Formula  Space group  Functional  Fe–C nearest-neighbor distance [Å]  Fe–Ge nearest-neighbor distance [Å]
Fe₃GeC  C2/c  r²SCAN  1.91  2.44